Computed values

Within HSE06 hybrid DFT, a lanthanum vacancy (V_La) in LaTa₃O₉ (No. 62) (remark: further charges may be stable) is found to have a (3+/2+) triple donor level above the valence band of 0.04 eV, a (3+/2+) triple donor level below the conduction band of 4.26 eV, a (2+/+) double donor level above the valence band of 0.94 eV, a (2+/+) double donor level below the conduction band of 3.36 eV, a (+/-) transition level above the valence band of 1.13 eV and a (+/-) transition level below the conduction band of 3.17 eV.
A zinc-on-magnesium antisite (Zn_Mg) in MgZn₂O₃ (No. 44) (under the most favorable growth conditions for the defect) was studied in r2SCAN with HSE06 band edges (remark: Its formation energy is below zero at every Fermi level, so either the crystal takes up this defect in bulk, or a competing phase that would limit it isn't listed), where its defect formation energy at the valence band maximum (q = 0) equals -0.13 eV.
The (100) surface of rock-salt MnTe (Fm-3m) (ending in MnTe over MnTe) was studied in r2SCAN+rVV10, where its E_surf equals 0.5 J/m².
Within r2SCAN with HSE06 band edges, a cadmium-on-rubidium antisite (Cd_Rb) in Rb₂Cd(SeO₃)₂ (No. 166) is found to have a PL band width W(300 K) for hole capture by the 0 state of 0.63 eV.
Within r2SCAN+rVV10, In₂NpF₄ (No. 2) is found to have a total magnetic moment per atom of 0.0 μB per atom.
Terbium substituting for magnesium (Tb_Mg) in β-MgMoO₄ (4i position, fractional coordinates 0.2, 0, 0.36) was studied in r2SCAN with HSE06 band edges (remark: further charges may be stable), where its E_ZPL (hole capture, initial charge 0) equals 3.56 eV, its reorganization energy for hole capture by the q = 0 defect equals 1.14 eV, its ⟨ħω⟩ (h⁺ capture, initial q = 0) equals 83 meV, its Huang–Rhys factor S (lower bound, hole capture, q = 0) equals 13.7, its classical barrier for nonradiative hole capture in charge state 0 equals 1.30 eV and its Eem (radiative h⁺ capture, initial charge 0) equals 2.43 eV.
Within r2SCAN on a learned potential's paths, Liᵢ migration in ferroelectric LiNbO₃ (No. 161) (ion charge: 1, path: the easiest) is found to have a migration energy barrier of 0.81 eV.
Within r2SCAN with HSE06 band edges, a phosphorus vacancy (V_P) in ordered GaAs₀.₇₅P₀.₂₅ (No. 215) (remark: further charges may be stable) is found to have a (3+/+) transition level above the valence band of 0.08 eV, a (3+/+) transition level below the conduction band of 1.59 eV, a (+/-) transition level above the valence band of 0.73 eV, a (+/-) transition level below the conduction band of 0.94 eV, a (-/3-) transition level above the valence band of 1.45 eV and a (-/3-) transition level below the conduction band of 0.22 eV.
Within r2SCAN+rVV10 with HSE06 band edges, arsenic substituting for tellurium (As_Te) in CaTe₂ (No. 205) is found to have an unpaired-spin count for q = +3 of 0.00, an unpaired-spin count for q = +1 of 0.00, an unpaired-spin count for q = 0 of 1 and an unpaired-spin count for q = -1 of 0.00.
Within r2SCAN meta-GGA, a (112̄1)-oriented surface of LaRu₃Si₂ (No. 191) (terminated by a half-occupied layer of Ru, with LaRu₂Si₂ beneath) is found to have an average surface stress (fxx + fyy)/2 (positive in tension) of 1.4 N/m.
A (010)-oriented surface of Pr₃AsS₅Cl₂ (No. 9) (terminated by 2 Cl, with 3 Pr, As and 2 S beneath) was studied in r2SCAN meta-GGA, where its E_surf equals 0.5 J/m².
A native oxygen interstitial (Oᵢ) in Ba₄RhSbO₈ (No. 65) (under the most favorable growth conditions for the defect) was studied in r2SCAN with HSE06 band edges (remark: further charges may be stable), where its defect formation energy at the valence band maximum (q = 0) equals 1.96 eV, its defect formation energy at the valence band maximum (q = -1) equals 3.87 eV and its defect formation energy at the valence band maximum (q = -2) equals 5.64 eV.
Within r2SCAN+rVV10, a random mixed crystal of HgₓZn₁₋ₓSe (x = 0.629) (No. 216) is found to have an average mercury–selenium nearest-neighbour (NN) separation of 2.65 Å and an average zinc–selenium nearest-neighbour (NN) separation of 2.46 Å.
A (101)-oriented surface of PrRu₂P₂ (No. 139) (P-terminated, with Ru beneath) was studied in r2SCAN meta-GGA, where its outward displacement of the outermost P atoms relative to the slab centre equals -0.04 Å.
Within r2SCAN meta-GGA, a carbon–fluorine defect pair (C_Si–Fᵢ) in α-quartz SiO₂ (No. 154) (remark: some electrons of C_Si–F_i(-3) may be the host's own; C_Si–F_i(-3) may not be converged; C_Si–F_i can rearrange into a lower defect; some electrons of C_Si(-2) may be the host's own; the host may rearrange around C_Si(-2); F_i can rearrange into a lower defect) is found to have a binding energy of the complex for (C_Si-Fᵢ)′′′ formed from C_Si′′ + Fᵢ′ (> 0 is attractive) of -0.66 eV.
Within DD-RSH-CAM, Sb on Ge's site in Mg2GeO4 (Fd-3m) is found to have a (+/0) donor level above the valence band of 5.48 eV, a (+/0) donor level below the conduction band of 1.73 eV, a (0/-) acceptor level above the valence band of 6.18 eV and a (0/-) acceptor level below the conduction band of 1.04 eV.
A self-localized hole in BaTeO₃ (No. 11) was studied in r2SCAN meta-GGA, where its polaron self-trapping energy equals 0.49 eV, its Et − Ev equals 1.56 eV and its lattice distortion energy equals 1.07 eV.
Within r2SCAN meta-GGA, a random alloy of Cr1.5Nb1.5B4 (Immm) is found to have a volume per atom of 9 Å³ per atom.
Within r2SCAN+rVV10 with HSE06 band edges, interstitial Cu in Cu3TaTe4 (P-43m) (in the growth that favours it most) is found to have a formation energy ΔEf with the Fermi level at the center of the bandgap of 0.86 eV.
A (0001)-oriented surface of Sc₃AuGa₅ (No. 189) (terminated by 5 Ga, with Sc₃Au beneath) was studied in r2SCAN meta-GGA, where its work function equals 4.6 eV.
Within r2SCAN with HSE06 band edges, tin substituting for arsenic (Sn_As) in CdSb-type ZnAs (under the most favorable growth conditions for the defect) is found to have a defect formation energy at the valence band maximum (q = 0) of 1.54 eV and a defect formation energy at the valence band maximum (q = -1) of 1.55 eV.
Within r2SCAN meta-GGA, the (001) surface of BaVO2(PO4) (P21/c) (ending in O over BaV, from the bulk band edges) is found to have an E_vac − E_VBM of 7.4 eV.
The (10-10) surface of SrZn2F6 (P-31m) (ending in half a plane of SrF2 over Zn) was studied in r2SCAN meta-GGA, where its outward displacement of the outermost F atoms relative to the slab centre equals -0.04 Å and its outward displacement of the outermost Sr atoms relative to the slab centre equals -0.59 Å.
Within r2SCAN meta-GGA, B on Si's site next to N on O's site in Si2N2O (Cmc21) is found to have a binding energy of the complex for (B_Si-N_O)•• formed from B_Si• + N_O• (> 0 is attractive) of 1.09 eV, a binding energy of the complex for (B_Si-N_O)• formed from B_Si× + N_O• (> 0 is attractive) of 1.17 eV, a binding energy of the complex for (B_Si-N_O)× formed from B_Si× + N_O× (> 0 is attractive) of 0.98 eV, a binding energy of the complex for (B_Si-N_O)′ formed from B_Si′ + N_O× (> 0 is attractive) of 0.31 eV and a binding energy of the complex for (B_Si-N_O)′′ formed from B_Si′ + N_O′ (> 0 is attractive) of -1.25 eV.